Simulation summary

According to HSE06, the (110) face of BaMg$_{3}$Ga$_{2}$ (space group C2/m) (8.8 Å thin film) has a computed band-gap energy of 0.00 eV. At the HSE06 level, a (001) thin film of TaMoB (~8 Å thick, indexed on the ordered crystal's axes) shows a computed band-gap energy of 0.00 eV. At the AM05+U level, Ag3VSe4 (space group P-43m) shows a computed band-gap energy of 0.92 eV. According to PBEsol, Zr$_{2}$Ir$_{2}$SiGe (space group Pmn2$_{1}$) has a computed band-gap energy of 0.00 eV. According to HSE06, the (100) surface of BaGa (space group I4/mmm) (3.7 Å film) has a computed band-gap energy of 0.00 eV. According to PBEsol, the (11$\bar{2}$0) face of FeCoPt (space group P$\bar{6}$m2) (8.2 Å thin film) has a computed band-gap energy of 0.00 eV. According to HISS, the (001) face of LaAgZn$_{2}$ (space group Pnma) (15.3 Å thin film) has a computed band-gap energy of 0.00 eV. According to evGW0@r2SCAN, Ti$_{2}$FePtSb$_{2}$ (space group I$\bar{4}$2d) has a computed band-gap energy of 1.05 eV.